| formula | symmetry | case | method | remark | overall reaction energy per atom removed [eV] |
|---|---|---|---|---|---|
| LiF (bulk) | Fm-3m | etch reaction LiF(s) + en(g) → LiF(en)(g) (en = ethylenediamine) | HSE06-D3(BJ)//r2SCAN+rVV10 | only r2SCAN+rVV10 has a lab check's verdict | 1.74 |
| bulk MgCl2 | R-3m | etch reaction MgCl2(s) + 2 H2O(g) → Mg(OH)2(g) + 2 HCl(g) | RPBE//r2SCAN+rVV10 | only r2SCAN+rVV10 has a lab check's verdict | 3.28 |
| fluorinated bixbyite In$_{2}$O$_{3}$(111), F areal density 3.4 × 10¹⁴ cm⁻² | - | reaction In* + 3 F* + 2 N2H4(g) → In vacancy + InF3(N2H4)2(g) at a top In atom (originally bonded to 3 O and 3 F), 1.78 nm² surface cell | r2SCAN+rVV10 | not checked against measurements | 3.70 |
| ScF$_{3}$(100) surface at a six-coordinate site | - | reaction Sc* + 3 F* + TMEDA(g) → Sc vacancy + ScF3(TMEDA)(g) (TMEDA = tetramethylethylenediamine) at a top Sc atom (originally bonded to 6 F), 1.62 nm² surface cell | ωB97M-V//r2SCAN+rVV10 | not checked against measurements; includes a rearrangement of the surface; the vacancy's form may be peculiar to r2SCAN+rVV10 | 2.22 |
| fluorinated rutile SnO2(110), with 9.3 F per nm² | - | reaction Sn* + 4 F* + 2 SiBr4(g) → Sn vacancy + SnF2Br2(g) + 2 SiFBr3(g) at a top Sn atom (originally bonded to 5 O and 1 F), 1.29 nm² cell | RPBE//r2SCAN+rVV10 | r2SCAN+rVV10 missed its lab check on which materials etch; sensitive to the slab's thickness | 0.64 |
| HfF$_{4}$($\bar{1}$11) surface | - | reaction Hf* + 4 F* + 4 Sn(acac)2(g) → Hf vacancy + Hf(acac)4(g) + 4 SnF(acac)(g) at a top Hf atom (originally bonded to 6 F), 1.78 nm² surface cell | ωB97M-V//r2SCAN+rVV10 | r2SCAN+rVV10 missed its lab check on which materials etch | 1.92 |
| (10$\bar{1}$4) NiCl$_{2}$ with one additional NiCl$_{2}$ unit | - | reaction Ni* + 2 Cl* + H(Me2amd)(g) → NiCl(Me2amd)(g) + HCl(g) (Me2amd = N,N'-dimethylacetamidinate) at the added Ni atom (originally bonded to 4 Cl), 1.44 nm² surface cell | HSE06-D3(BJ)//r2SCAN+rVV10 | r2SCAN+rVV10 missed its lab check on which materials etch | 1.58 |
| CuCl(110) | - | reaction Cu* + Cl* + CO(g) → Cu vacancy + CuCl(CO)(g) at a top Cu atom (originally bonded to 3 Cl), 1.60 nm² cell | r2SCAN+rVV10 | not checked against measurements; the whole slab distorted, so it may not be the real surface | 0.69 |
| beta-ZrF$_{4}$ ($\bar{1}$11) | - | reaction Zr* + 4 F* + 3 SiI4(g) → Zr vacancy + ZrFI3(g) + 3 SiFI3(g) at a top Zr atom (originally bonded to 6 F), 1.80 nm² surface cell | ωB97M-V//r2SCAN+rVV10 | r2SCAN+rVV10 missed its lab check on which materials etch | 2.08 |
| a-SiO$_{2}$ with free OH at 1.4 per nm² | - | reaction Si* + 4 CH3SH(g) → Si vacancy holding 4 H + Si(SCH3)4(g) at a top Si atom (originally bonded to 4 O), 1.45 nm² surface cell | ωB97M-V//r2SCAN+rVV10 | r2SCAN+rVV10 missed its lab check on which materials etch; a state may be metastable; another Si also takes a fifth neighbour, which the equation doesn't show; one patch of a glass that a learned potential made; the site is in a strained three-membered ring; the surface is metastable, as it has a lower form | -0.63 |
| (10$\bar{1}$4) CoCl$_{2}$ with one additional CoCl$_{2}$ unit | - | reaction Co* + 2 Cl* + 2 CH3OH(g) → Co(OCH3)2(g) + 2 HCl(g) at the added Co atom (originally bonded to 4 Cl), 1.49 nm² surface cell | RPBE//r2SCAN+rVV10 | r2SCAN+rVV10 missed its lab check on which materials etch; its electronic state is in doubt | 1.73 |
| fluorinated m-HfO$_{2}$($\bar{1}$11), F areal density 18.3 × 10¹⁴ cm⁻² | - | reaction Hf* + 4 F* + CH3CN(g) → Hf vacancy + HfF4(CH3CN)(g) at a top Hf atom (originally bonded to 6 F; already out on the surface, 6.3 Å from its lattice site), rebuilt surface, 1.31 nm² simulation cell | ωB97M-V//r2SCAN+rVV10 | not checked against measurements; the surface has many rebuilt forms, and lower ones may exist; the surface is metastable, as it has a lower form | 1.76 |
| fluorinated β-Ga2O3(010), with 11.6 F per nm² | - | reaction Ga* + 3 F* + 2 NH3(g) → Ga vacancy + GaF(NH2)2(g) + 2 HF(g) at a top Ga atom (originally bonded to 3 F and 2 O), 1.37 nm² cell | rev-vdW-DF2//r2SCAN+rVV10 | r2SCAN+rVV10 missed its lab check on which materials etch; the surface is metastable, as it has a lower form | 4.66 |
| (100) surface of δ-ZnCl$_{2}$ | - | reaction Zn* + 2 Cl* + HI(g) → Zn vacancy + ZnClI(g) + HCl(g) at a top Zn atom (originally bonded to 4 Cl), 1.82 nm² surface cell | rev-vdW-DF2//r2SCAN+rVV10 | r2SCAN+rVV10 missed its lab check on which materials etch | 1.97 |
| Al$_{2}$O$_{3}$ (bulk) | R-3c | etch reaction 1/2 Al2O3(s) + 3 HCl(g) + 2 NMe3(g) → AlCl3(NMe3)2(g) + 1.5 H2O(g) | RPBE//r2SCAN+rVV10 | only r2SCAN+rVV10 has a lab check's verdict | -0.85 |
| (01$\bar{1}$2) GaF$_{3}$ with one additional GaF$_{3}$ unit | - | reaction Ga* + 3 F* + HNMe2(g) → GaF2(NMe2)(g) + HF(g) at the added Ga atom (originally bonded to 6 F), 2.01 nm² surface cell | ωB97M-V//r2SCAN+rVV10 | r2SCAN+rVV10 missed its lab check on which materials etch | 3.01 |